DFT results

According to GGA-PBEsol, GeSi2N4 (space group Pm) (-0.8% uniaxial strain along [100]) has a longest N bond length in the first coordination shell of 1.834 Å.